When CoNi2Al2 (R-3m) is calculated with DFT (PBEsol), the C13 is 103.8 GPa, the C33 is 374.6 GPa, the C44 is 69.28 GPa, the largest local magnetic moment (spin contribution) is 0.400 Bohr magnetons, the polycrystalline Poisson's ratio ν (Hill average) is 0.305 and the longitudinal wave velocity of the polycrystalline aggregate is 6.326 km s⁻¹. We ran HSEsol on Cs4IrSO3 (Cm) and found that its computed band gap is 1.58 eV. When a neutral vacancy on the oxygen sublattice (site 4 of 5) in Y6TaNbO14 (C2/m) (44-atom supercell) is calculated with r²SCAN+D3(BJ), the total spin moment m_s of the cell is 2 Bohr magnetons and the largest local magnetic moment (spin contribution) is 0.500 Bohr magnetons. We ran TASK on CuSbSe (Pnma) (remark: doubtful: the gap is so narrow that the bands may be inverted) and found that its conduction-band effective mass is 0.27 m_e. We ran DFT (PBEsol) on Te substituting for I (site 1 of 2) in CsRb2YI6 (R3) (1 in 18) and found that its total spin moment m_s of the cell is 1 Bohr magnetons and its largest local magnetic moment (spin contribution) is 0.485 Bohr magnetons. When the (11-20) surface of Zr2Ni3CuGa2 (P3m1) (10.2 Å film) is calculated with HSE06 hybrid DFT, the vacuum work function is 4.27 eV. We ran HISS on Ir8Cu (I4/mmm) and found that its computed band gap is 0.00 eV. When a zinc-on-magnesium substitution in MgYIn (P-62m) (16.7% Zn-doped) is calculated with TASK, the electronic density of states near the Fermi level (within about 0.4 eV) is 0.167 states/eV per atom. When the Lu2TlF7(100) surface (Cmmm) (10.3 Å thick layer) is calculated with HSE06 hybrid DFT, the valence band maximum below the vacuum level is 8.53 eV. When the HfTaW2Si2(110) surface (Fmm2) (4.4 Å thick layer) is calculated with r2SCAN meta-GGA, the vacuum work function is 4.03 eV. When the alumina(001) surface (P21/c) (10.1 Å thick layer) is calculated with DFT-LDA, the valence band maximum below the vacuum level is 7.70 eV. When the In2AlAs2Sb(010) surface (Cm) (4.3 Å thick layer) is calculated with DFT (PBEsol), the electron affinity is 3.69 eV. When a thin film exposing the (110) face of ytterbium disilicate (~11 Å thick, outermost O replaced by S) is calculated with r2SCAN meta-GGA (remark: 4f levels left out), the valence band maximum below the vacuum level is 7.03 eV. We ran HSEsol on a neutral interstitial copper atom in TaSn3S8 (P2/m) (24-atom supercell) and found that its electronic density of states near the Fermi level (within about 0.4 eV) is 0.165 states/eV per atom. We ran DFT (PBEsol) on Mn4Co8Si3Ge (Pm-3m) and found that its V/N is 10.9 A^3/atom. We ran r2SCAN meta-GGA on the ScRhAu2(100) surface (I4/mmm) (9.7 Å thick layer) and found that its mean NN distance is 2.725 Å, its film thickness (nucleus to nucleus) is 7.947 Å and its shortest interatomic distance is 2.563 Å. We ran WC on the In5Sn2Bi4(100) surface (P2/m) (8.3 Å thick layer) and found that its vacuum work function is 3.90 eV. We ran vdW-DF2 on the BaCaSb(100) surface (P4/nmm) (12.3 Å thick layer) and found that its E_surf is 0.38 J/m2. When K3Na3Bi2 (P3m1) is calculated with r2SCAN meta-GGA, the V/N is 37.5 A^3/atom. We ran DFT (PBEsol) on the Ti3Ni2Si4(001) surface (C2/m) (6.8 Å thick layer) and found that its E_surf is 2.14 J/m2. We ran HSE06 hybrid DFT on Pd3Au3Ag3InSn5 (R3) and found that its ΔH_f is -0.22 eV per atom. We ran HSE06 hybrid DFT on a lead-on-strontium substitution in alpha-strontium cyanamide (Pnma) (1 of 8 replaced) and found that its a-axis lattice constant is 12.48 Å, its b lattice parameter is 3.980 Å, its lattice parameter c is 5.429 Å, its average of the 6 shortest interatomic distances from the doping site is 2.684 Å and its lattice volume change on a per-atom basis is 0.508 %. When ScZnGa5 (P4/mmm) is calculated with DFT-LDA, the electronic density of states near the Fermi level (within about 0.4 eV) is 0.359 states/eV per atom. When cesium hydrosulfide (I4/m) is calculated with AM05, the computed smallest direct gap is 3.567 eV.